According to PBEsol, Hf$_{7}$Ni$_{6}$ (R$\bar{3}$m) (cell parameters taken from Ti$_{7}$Ni$_{6}$) has a D(E) averaged from about 0.4 eV below to about 0.4 eV above E$_{F}$ of 0.816 states/eV per atom.